Task: estimate the vdW-DF2 result for Co1 Rh1 (No. 194).
Answer: net magnetic moment μ 1.16 μB/atom